Calculated properties

r2SCAN predicts that the potassium strontium mercury phosphide KSrHgP [#216] has a lowest optical phonon at the zone centre (negative if imaginary) of 70.89 cm⁻¹, a mean lattice thermal conductivity at 300 K of 0.651 W/(m K) and a mean lattice thermal conductivity at 300 K with a single isotope of each element of 0.652 W/(m K). PBEsol gives the strontium mercury indium germanide SrHgIn2Ge [#107] a lowest optical phonon at the zone centre (negative if imaginary) of 17.53 cm⁻¹.